Simulation summary

DFT-r2SCAN gives Sc3PdAu2In3 (P-62m) an imaginary part of the interband dielectric function at 0.5 eV of 9.8, an imaginary part of the interband dielectric function at 0.75 eV of 20, an imaginary part of the interband dielectric function at 1 eV of 30, an imaginary part of the interband dielectric function at 1.25 eV of 30, an imaginary part of the interband dielectric function at 1.5 eV of 26 and an imaginary part of the interband dielectric function at 2 eV of 28. DFT-r2SCAN gives TiRuAs (P-62m) an imaginary part of the interband dielectric function at 0.5 eV of 54, an imaginary part of the interband dielectric function at 0.75 eV of 37, an imaginary part of the interband dielectric function at 1 eV of 29, an imaginary part of the interband dielectric function at 1.25 eV of 28, an imaginary part of the interband dielectric function at 1.5 eV of 27 and an imaginary part of the interband dielectric function at 2 eV of 28. DFT-r2SCAN gives Ti2Ni2Sn (P4/mbm) an imaginary part of the interband dielectric function at 3 eV of 18 and an imaginary part of the interband dielectric function at 5 eV of 9.9. DFT-r2SCAN gives Hf2Sn (Cmmm) an imaginary part of the interband dielectric function at 0.5 eV of 65, an imaginary part of the interband dielectric function at 0.75 eV of 60, an imaginary part of the interband dielectric function at 1 eV of 34, an imaginary part of the interband dielectric function at 1.25 eV of 24, an imaginary part of the interband dielectric function at 1.5 eV of 25 and an imaginary part of the interband dielectric function at 2 eV of 22. DFT-r2SCAN predicts that Sr2Au3Sn4Bi (P-4m2) has an imaginary part of the interband dielectric function at 0.5 eV of 78, an imaginary part of the interband dielectric function at 0.75 eV of 50, an imaginary part of the interband dielectric function at 1 eV of 29, an imaginary part of the interband dielectric function at 1.25 eV of 23, an imaginary part of the interband dielectric function at 1.5 eV of 24 and an imaginary part of the interband dielectric function at 2 eV of 22. DFT-r2SCAN gives PuIn (P4/mmm) an imaginary part of the interband dielectric function at 3 eV of 11 and an imaginary part of the interband dielectric function at 5 eV of 7.3. DFT-r2SCAN predicts that In2GaSn (Fm-3m) has an imaginary part of the interband dielectric function at 0.5 eV of 105, an imaginary part of the interband dielectric function at 0.75 eV of 70, an imaginary part of the interband dielectric function at 1 eV of 52, an imaginary part of the interband dielectric function at 1.25 eV of 54, an imaginary part of the interband dielectric function at 1.5 eV of 57 and an imaginary part of the interband dielectric function at 2 eV of 19. DFT-r2SCAN gives LaCu2GaP (I4mm) an imaginary part of the interband dielectric function at 0.5 eV of 2.7, an imaginary part of the interband dielectric function at 0.75 eV of 32, an imaginary part of the interband dielectric function at 1 eV of 27, an imaginary part of the interband dielectric function at 1.25 eV of 28, an imaginary part of the interband dielectric function at 1.5 eV of 20 and an imaginary part of the interband dielectric function at 2 eV of 16. DFT-r2SCAN gives L12 Pt3In (Pm-3m) an imaginary part of the interband dielectric function at 0.5 eV of 19, an imaginary part of the interband dielectric function at 0.75 eV of 31, an imaginary part of the interband dielectric function at 1 eV of 31, an imaginary part of the interband dielectric function at 1.25 eV of 22, an imaginary part of the interband dielectric function at 1.5 eV of 27 and an imaginary part of the interband dielectric function at 2 eV of 42. DFT-r2SCAN predicts that Gd2Zn6Ge3 (P-62m) has an imaginary part of the interband dielectric function at 0.5 eV of 11, an imaginary part of the interband dielectric function at 0.75 eV of 17, an imaginary part of the interband dielectric function at 1 eV of 24, an imaginary part of the interband dielectric function at 1.25 eV of 22, an imaginary part of the interband dielectric function at 1.5 eV of 28 and an imaginary part of the interband dielectric function at 2 eV of 34. DFT-r2SCAN predicts that B33 TiNi (Cmcm) has an imaginary part of the interband dielectric function at 3 eV of 25 and an imaginary part of the interband dielectric function at 5 eV of 9.3. DFT-r2SCAN predicts that Sr2Pt4AlSi3 (P-4m2) has an imaginary part of the interband dielectric function at 3 eV of 8.4 and an imaginary part of the interband dielectric function at 5 eV of 5.3. DFT-r2SCAN predicts that Sc4Rh2Pd (R-3m) has an imaginary part of the interband dielectric function at 0.5 eV of 32, an imaginary part of the interband dielectric function at 0.75 eV of 29, an imaginary part of the interband dielectric function at 1 eV of 34, an imaginary part of the interband dielectric function at 1.25 eV of 29, an imaginary part of the interband dielectric function at 1.5 eV of 24 and an imaginary part of the interband dielectric function at 2 eV of 15. DFT-r2SCAN predicts that ZrAuGe2 (P4/nmm) has an imaginary part of the interband dielectric function at 3 eV of 17 and an imaginary part of the interband dielectric function at 5 eV of 9.2. DFT-r2SCAN predicts that HfIn (P2/m) has an imaginary part of the interband dielectric function at 0.5 eV of 53, an imaginary part of the interband dielectric function at 0.75 eV of 45, an imaginary part of the interband dielectric function at 1 eV of 32, an imaginary part of the interband dielectric function at 1.25 eV of 26, an imaginary part of the interband dielectric function at 1.5 eV of 22 and an imaginary part of the interband dielectric function at 2 eV of 20. DFT-r2SCAN gives CaLaPt2In4 (Amm2) an imaginary part of the interband dielectric function at 3 eV of 12 and an imaginary part of the interband dielectric function at 5 eV of 6.7.